- CoO6Rh3 in P21, (11-2) surface plane, spin-unpolarized: r2SCAN meta-GGA (remark: may be polar) surface energy per unit area 2.00 J/m²
- La2TeS2 in P-3m1: r2SCAN+rVV10, with faces that a learned potential relaxed and DFT didn't E_form of a 5 nm particle from MLFF-relaxed slabs not re-relaxed in DFT -2.187 eV/atom
- CCl2Nb2 in R-3m: rev-vdW-DF2 formation energy from the elements -1.15 eV/atom
- Ca2NdMg4Ge4 in C2/m, (10-1) surface: r2SCAN meta-GGA vacuum work function 2.32 eV
- AsCa2Pd8 in P4/mmm, compare: mixture: DFT-LDA volume V calculated within the local density approximation (LDA) 15.90 Å³ per atom, LDA formation energy -0.544 eV/atom
- fourfold-coordinated vacancy adjacent to Ga and Mg in Y2O3 at Δμ(O) = −2 eV: r2SCAN (Freysoldt) thermal depth of the first trapped electron 1.45 eV, effective electron correlation energy U -0.554 eV
- HfIrGa in P-62m, interstitial H: r2SCAN meta-GGA binding energy of a single interstitial H atom 0.02 eV, excess volume of the cell with one added H atom over the pristine cell 6.4 Å3, change in the cell's net magnetic moment due to a single hydrogen interstitial -0.43 Bohr magnetons
- TiC/AlN/GaN heterostructure under −2% strain with a 14-monolayer barrier and In in plane 3 of the channel: LDA (remark: planes in order from the GaN) sheet carrier density 21.2 10¹²/cm², mean value of the barrier height 2.45 eV, smallest out-of-plane buckling of a nitride atomic layer 0.58 angstrom, depth of the confined electron gas 5.59 angstrom, subband energy separation 1.17 eV
- AlP3Sr3 in Pnma: r2SCAN meta-GGA formation energy from the elements -1.24 eV/atom
- GeTeZr in Cmcm, (010) surface plane: DFT (PBE) surface energy per unit area 0.01 J/m²
- K2O15Tl10U3 in C2/m: r2SCAN meta-GGA formation energy from the elements -1.93 eV/atom
- B5IMg8N10 in Imma: r2SCAN meta-GGA net magnetization 0.00 μB per atom